DFT results

gaseous TiHF, name: fluorohydridotitanium by CCSD(T)//ωB97X-D3(BJ) (remark: not checked against measurements) -> vertical ionization energy 7.85 eV, adiabatic IE 7.61 eV, EA_vert 0.73 eV
H_i defect in amorphous In-Ga oxide, cation ratio In:Ga = 1:2, 180-atom sample no. 3 by r2SCAN + transition-state theory (remark: a learned potential made the glass; not checked against measurements) -> isotope ratio of diffusion coefficients DH/DD at T = 100 °C 1.3, isotope ratio of diffusion coefficients DH/DD at T = 200 °C 1.3, isotope ratio of diffusion coefficients DH/DD at T = 300 °C 1.4, isotope ratio of diffusion coefficients DH/DD at T = 400 °C 1.4
IrSb in P63/mmc, r2SCAN structure by r2SCAN + SOC + Boltzmann transport with a constant relaxation time (remark: the same calculation in r2SCAN missed its lab check on Hall coefficients for a constant mean free path; the lattice has imaginary phonons at 295 K in one or more functionals; a component's sign depends on the scattering that is assumed) -> ordinary Hall coefficient R0 at 295 K in a weak field parallel to a (negative for electron-like carriers) 0.529 ×10⁻¹⁰ m³/C, normal Hall coefficient at 295 K in a weak magnetic field parallel to c (negative for n-type conduction) 1.76 ×10⁻¹⁰ m³/C, direction-averaged ordinary low-field Hall coefficient RH at 295 K (negative for electrons) 0.941 ×10⁻¹⁰ m³/C
Cu(111) (clean surface), surface Cu atom (bonded to 9 Cu, and to O of the adsorbate; 0.1 Å above the adsorbate-free surface's top heavy atom; one of 4 alike) beside intact adsorbed O3, coverage 1.14 per nm² by r2SCAN+rVV10 (remark: at best metastable, as a reacted form is lower) -> Cu-Cu bond length (min) 2.52 Å, d_max(Cu–Cu) 2.62 Å, Cu–O(ads) bond length 2.04 Å
the gas-phase dissociation LuF → Lu + F by r2SCAN-D4//ωB97X-D3(BJ) (remark: not checked against measurements; includes a large, rough spin-orbit shift; an atom's spin-orbit lowering may be too small) -> BDE at 0 K 7.21 eV
two hydrogen atoms substituting for one oxygen atom in a low-density amorphous InGaZnO4 model (5.53 g/cm³), mean over sites by HISS + transition-state theory with r2SCAN prefactors (remark: a learned potential made the glass; not checked against measurements) -> log10 rate constant (s⁻¹) for the lowest-barrier formation of H2 from two metal-bound H, q = 0, T = 100 °C -8.8, log10 rate constant (s⁻¹) for the lowest-barrier formation of H2 from two metal-bound H, q = 0, T = 250 °C -2.5, log10 rate constant (s⁻¹) for the lowest-barrier formation of H2 from two metal-bound H, q = 0, T = 400 °C 1.1
purple plague in Fm-3m, no. 225, nitrogen displaced off-center from the gold lattice site by PBEsol (remark: not checked against measurements) -> formation energy relative to the most stable N site in the extreme Au-rich limit, where a native defect has zero formation energy 0.66 eV, formation energy relative to the most stable N site in the extreme Al-rich limit, where a native defect has zero formation energy 0.00 eV, relative formation energy of N (most stable site = 0) at chemical potentials midway between the two limits 0.00 eV
HfO2/SiO2/strained-Si0.75Ge0.25(001) stack (Si in-plane lattice parameter), model's 18 Si atoms bonded to four Si in the Si0.75Ge0.25 in a stack by PBEsol on HSE06 geometries (remark: atoms' shifts narrowly missed their lab check; one small model of the interface; the alloy is an ordered stand-in; the frozen core made Si's shifts 12% too large in test molecules) -> site-averaged Si 2p XPS binding energy shift from the mean peak position inside the Si0.75Ge0.25 (initial-state approximation) -0.02 eV, lowest initial-state shift ΔEB of the Si 2p level relative to its mean in the interior of the Si0.75Ge0.25 -0.21 eV, Si 2p core-level BE shift (initial state, highest value, relative to the mean inside the Si0.75Ge0.25) 0.12 eV